Simulation summary

## Mg3Zr2 (R-3m), (10-11) surface, 11.0 Å film
EAM (force field) results
specific surface energy: 0.98 J/m^2

## (001)-oriented orthorhombic Ti₅WRu₆ surface (Immm, orthorhombic), slab thickness = 12.9 Å
HSE06 results
work function Φ: 4.65 eV

## orthorhombic CsKCdPb (Ama2, orthorhombic)
DD-r²SCANH results
calculated maximum gap around the Fermi energy: 0.706 eV
calculated ε(lowest unoccupied) − ε(highest occupied): 0.706 eV

## A15 V₃Sb (Pm-3n, cubic), As substitutional on Sb (As_{Sb}), 1 out of 8
MS0 results
remark: doubtful: it includes the strain energy of another functional's geometry
ΔE_sub: -0.67 eV

## rhombohedral Co₂AgCu (R3m, rhombohedral)
EAM (force field) results
second-order elastic constant C44: 35.12 GPa
isotropic Poisson ratio (VRH): 0.362
longitudinal wave speed c_L in a polycrystal: 4.597 km/s
S-wave velocity of the polycrystalline material: 2.135 km/s
Θ_D (elastic): 303.7 K

## cubic NbVW₂ (F-43m, cubic)
HSE06 results
density of states within about 0.4 eV of the Fermi energy: 0.737 states/eV per atom

## (110)-oriented tetragonal Ta₃Ni₂ surface (I4/mmm, tetragonal), slab thickness = 4.5 Å
r2SCAN results
average nearest-neighbor distance ⟨d_NN⟩: 2.473 angstrom
geometric slab thickness excluding atomic radii: 2.195 angstrom
smallest interatomic separation: 2.400 angstrom

## (010)-oriented orthorhombic Ta₂NbP surface (Cmcm, orthorhombic), slab thickness = 4.8 Å
PBEsol results
calculated energy band gap: 0.00 eV

## Pd₂Se₃, neutral Se-on-Pd antisite defect (SePd) in a sheet, in the palladium-rich limit, using a cell of 20 atoms
LDA results
remark: doubtful: it includes the strain energy of another functional's geometry
formation energy: 1.67 eV

## Fr5AuBr4 (I4/mmm), (100) surface, 7.8 Å film
HSE06 results
calculated E_g (direct): 2.669 eV

## (110)-oriented tetragonal WCr₈ surface (I4/mmm, tetragonal), slab thickness = 18.2 Å
WC results
density of states within about 0.2 eV of the Fermi energy: 0.846 states/eV per atom

## (001)-oriented pyrite-type GeN₂ surface, slab thickness = 7.0 Å
rev-vdW-DF2 results
electron affinity (EA): 4.56 eV

## B20 cobalt monosilicide, Cd substitutional on Si (CdSi), 1 out of 16
AM05 results
highest spin magnetic moment among all atomic sites: 0.002 Bohr magnetons

## orthorhombic Li₂ZrO₃ (lithium zirconate) (Cmmm, orthorhombic), (010)-oriented surface, slab thickness = 14.2 Å
rigid-ion Morse (force field) results
specific surface energy: 0.73 J/m^2

## orthorhombic NbRhNi₂ (Pmmn, orthorhombic), Pd substitutional on Rh (PdRh), 1 out of 8
mBEEF results
remark: doubtful: it includes the strain energy of another functional's geometry
ΔE_sub: 0.35 eV

## CaMgP₂Se₆, neutral Mg-on-Se antisite defect (MgSe) in a sheet, 30-atom supercell, elemental reference states
AM05 results
remark: doubtful: it includes the strain energy of another functional's geometry
formation energy: 1.90 eV

## (11-20)-oriented trigonal Mg₆Ir₂Ag surface (P-3m1, trigonal), slab thickness = 4.5 Å
r2SCAN results
work function Φ: 3.39 eV

## monoclinic Ag₃InGa₂Se₆ (C2/m, monoclinic)
PBEsol results
average distance between In and its 6 nearest neighbours: 2.767 angstrom
average distance between Ga and its 6 nearest neighbours: 2.643 angstrom

## hexagonal ordered NbW₀.₅Mo₀.₅Se₄ (P-6m2, hexagonal), neutral W-on-Se antisite defect (WSe) (site 3 of 4), 36-atom supercell
r²SCAN+D3(BJ) results
density of states within about 0.4 eV of the Fermi energy: 0.318 states/eV per atom

## In3Al3P5As (P1), Si substituting for In (site 2 of 3), 1 in 6
AM05 results
remark: doubtful: it includes the strain energy of another functional's geometry
ΔE_sub: 0.96 eV

## Cd3SnSe4 (I-42m)
HISS results
calculated E_g (direct): 2.283 eV
hole eff. mass (directional harmonic avg.): 0.727 mₑ

## (010)-oriented orthorhombic ordered NbW₀.₅Mo₁.₅ surface (Cmmm, orthorhombic), slab thickness = 6.7 Å
r2SCAN results
work function Φ: 4.70 eV

## monoclinic TiCu₃O₄ (P2/m, monoclinic), neutral Cu vacancy (VCu) (site 3 of 3), 32-atom supercell
HLE16 results
M_tot per cell: 2.999 Bohr magnetons
highest spin magnetic moment among all atomic sites: 0.495 Bohr magnetons

## (100)-oriented tetragonal LaZnSi surface (I-4m2, tetragonal), slab thickness = 8.5 Å
PBEsol results
specific surface energy: 1.38 J/m^2